DFT results

compound & space group & theory & remark & enthalpy of formation [eV per atom] \\
\hline
Cr3Si-type Mo3Sn & - & PBEsol & - & 0.01 \\
HfW2NbSi4 (hafnium tungsten niobium silicide) & Pmm2 & SCAN & doubtful: it includes the strain energy of another functional's geometry & -0.14 \\
ordered Al0.5In0.5As0.25Sb0.75 & C2 & PET-OMat-S (machine-learned potential) & - & -0.17 \\
Y2GeBr2 & R-3m & vdW-DF3-opt1 & doubtful: it includes the strain energy of another functional's geometry & -1.70 \\
K2HgTe (potassium mercury telluride) & Fm-3m & PET-OMat-S (machine-learned potential) & - & -0.78 \\
Li3Nb2BiO9 & P-3m1 & LAK & doubtful: it includes the strain energy of another functional's geometry & -2.07 \\
BeCuGe2As4 & I-42m & HSE06 & - & -0.09 \\
NbFeNiSi2 (niobium iron nickel silicide) & I-4m2 & HSE06 & - & -0.29 \\